Calculated properties

WInO₄ in Cmmm, no. 65, biaxial ε∥ = +2%, (001) plane / PET-MAD-S 1.6 (machine-learned potential) / lowest zone-center optical phonon frequency (negative if imaginary): 121.0 cm-1
CuScAl4O8 in R3m / DFT-r2SCAN / lowest zone-center optical phonon frequency (negative if imaginary): 88.24 cm-1
HfCo4Pt in F-43m / SevenNet-l3i5 (machine-learned potential) / lowest zone-center optical phonon frequency (negative if imaginary): 70.14 cm-1
Mg₂ZrIn in P4/mmm, no. 123 / SOGGA11 / lowest zone-center optical phonon frequency (negative if imaginary): 123.7 cm-1
HfTiRuN₃ in I4mm, no. 107 / MACE-MPA-0 (machine-learned potential) / lowest zone-center optical phonon frequency (negative if imaginary): -215.8 cm-1
Sr2CuAg in P4/mmm / HISS / lowest zone-center optical phonon frequency (negative if imaginary): 59.08 cm-1
ZrHfS₃Te in P3m1, no. 156, biaxial ε∥ = +1%, (0001) plane / r2SCAN+rVV10 / lowest zone-center optical phonon frequency (negative if imaginary): 18.58 cm-1
Sc2PBi in P63/mmc, +1.5% biaxial strain in the (11-20) plane, other dimensions held / PET-OMAD-S (machine-learned potential) / lowest zone-center optical phonon frequency (negative if imaginary): 48.85 cm-1
MoPt in Pmma, +1.2% shear strain between [010] and [001] / DFT-HSE06 / lowest zone-center optical phonon frequency (negative if imaginary): 99.38 cm-1
AuAlS₂ in Pccm, no. 49 / PET-OMat-S+D3(BJ) (machine-learned potential) / lowest zone-center optical phonon frequency (negative if imaginary): 43.13 cm-1 / average lattice thermal conductivity at room temperature: 7.268 W m⁻¹ K⁻¹ / orientation-averaged phonon thermal conductivity at room temperature for isotopically pure material: 7.304 W m⁻¹ K⁻¹
NaYBi₂O₆ in R3, no. 146 / DFT-r2SCAN / lowest zone-center optical phonon frequency (negative if imaginary): 113.0 cm-1
SrCO3 in R3m, +2% uniaxial strain along [1-100], other dimensions held / DFT-PBEsol / lowest zone-center optical phonon frequency (negative if imaginary): 102.1 cm-1 / mean high-frequency relative permittivity: 2.882 / n∞ (orientational average): 1.698; vs expt.: unstrained SrCO3 (Pnma): refractive index = 1.61 (at 589 nm)
ordered Zn₀.₇₅Cd₀.₂₅Se in Amm2, no. 38 / Stillinger-Weber (force field) / lowest zone-center optical phonon frequency (negative if imaginary): 32.77 cm-1
wurtzite CdO / rev-vdW-DF2 / lowest zone-center optical phonon frequency (negative if imaginary): 44.90 cm-1
IrNiGeSi in Pmc2₁, no. 26 / DFT-PBEsol / lowest zone-center optical phonon frequency (negative if imaginary): 107.8 cm-1
ordered Ba₂Sb₀.₅P₀.₅ in P4/mmm, no. 123 / DFT-HSE06 / lowest zone-center optical phonon frequency (negative if imaginary): 39.77 cm-1